Simulation summary

H2 adsorbed on fluorinated anatase TiO2(101), with 5.2 terminal F and 5.2 bridging F per nm² (coverage 0.86 per nm², intact) was studied in r2SCAN+rVV10, where its shortest nonbonded distance from adsorbate H to surface Ti equals 3.80 Å and its largest change in H-H bond length on adsorption equals 0.002 Å.